Calculated properties

[r2SCAN+rVV10 with HSE06 band edges] 2H-WSe2, Sc substituting for W (ScW) (remark: this method missed its lab check): highest stable charge state = 0.00 e
[optB88-vdW//rev-vdW-DF2] the reaction SiHOC(CH3)(CHC(CH3)(O))* → acac* + SiH* on Ir(211), acac: acetylacetonate (remark: the same calculation in rev-vdW-DF2 missed its lab check): Ea from the adsorbed reactant = 0.57 eV